{"formula": "Rh5Co", "sg": "P2/m", "case": "parallel spin configuration", "xc": "DFT-PBEsol", "V/N [A^3/atom]": 13.1}
{"formula": "TaVO5", "sg": "Pmc21", "case": "+4.5% equibiaxial strain in (001), other strain components zero", "xc": "hybrid DFT (HSE06)", "calculated direct gap Eg,dir [eV]": 2.888}
{"formula": "Cu2HgGeTe4", "sg": "Fmm2", "xc": "PET-MAD-S 1.6 (machine-learned potential)", "V/N [A^3/atom]": 28.8}
{"formula": "LiMgFeO3", "sg": "Imm2", "xc": "DFT (r2SCAN)", "maximum site-projected spin moment [μ_B]": 4.038}
{"formula": "Cr2MoCo5", "sg": "Cmmm", "xc": "WC", "electronic density of states near the Fermi level (within about 0.2 eV) [states/eV per atom]": 1.215}
{"formula": "Ir3PdCu2", "sg": "P4mm", "xc": "SevenNet-l3i5 (machine-learned potential)", "formation energy [eV/atom]": 0.11}
{"formula": "hafnium trisulfide", "sg": "P21/m", "case": "uniaxial strain ∥ [100]: +3%", "xc": "PET-OMAD-S+D3(BJ) (machine-learned potential)", "strain energy per atom [meV atom⁻¹]": 6.174, "tension-positive uniaxial stress [GPa]": 3.359}
{"formula": "C8H18N2O4", "sg": "C2/m", "case": "at 2 gigapascals", "xc": "HSE06+D3(BJ)", "min. optical phonon freq. at Γ (imag. as negative) [1/cm]": -121.2}